Simulation summary

Calculations on a complex of nitrogen substituting for oxygen and nitrogen substituting for oxygen in monoclinic hafnium oxide (on O bonded to 4 Hf at 2.20 Å on average and O bonded to 4 Hf at 2.20 Å on average, magnetization 0 μB per cell at charge 0 and 1 μB per cell at charge -1, not the lowest-energy form at charge 0) with DD-r²SCAN (remark: one charge is never the lowest (negative U); a lower electronic state was found; the carrier changes its orbital on the way; the host also self-traps holes; such barriers missed their lab check, and real ones can be far lower) yield a classical capture barrier from the configuration-coordinate curves (hole capture at charge -1) of 0.19 eV and a Marcus capture barrier (hole capture at charge -1) of 0.00 eV.